r²SCAN+rVV10 predicts that V_{Sb}^{0} in Bi2SbTe2S (P-3m1) has a change of the net moment by a vacancy of 1.86 μB. r²SCAN+rVV10 predicts that a (102) slab of ordered GaSb0.25P0.75 (I-42m) has an ionization potential of 5.29 eV. the study of doping limits (r²SCAN, against HSE06's band edges) predicts that ordered CdTe0.5Se0.5 (P-4m2) has a n-type doping limit below the conduction-band bottom of -0.778 eV and a p-type doping limit above the valence-band top of -0.17 eV. DFT-r2SCAN predicts that the (011) surface of NaAgGe (Imm2) (remark: on the NaGe side of (011), next to Ge) has an energy of H2's fragments side by side in r2SCAN of -0.35 eV. DFT-r2SCAN gives double perovskite Sr2AlTaO6 (Fm-3m) a depth of the self-trapped electron's level of 1.37 eV and an electron self-trapping energy of 0.38 eV. DFT-r2SCAN predicts that H_{i} in Sc3MoN4 (P2/c) has a binding energy of one added H atom of -1.74 eV, a volume that one added H atom takes up of 3.5 Å³ and a change of the cell's net moment with one H atom added of 1 μB. DFT-r2SCAN predicts that a (0001) slab of Sc3Hf2Sb3 (P63/mcm) has a work function of 3.17 eV. DFT-r2SCAN predicts that Cd2SeO5 (C2/c) has a density of 6.80 g/cm³, an energy above competing phases of 106 meV/atom and a cohesive energy of 3.29 eV/atom.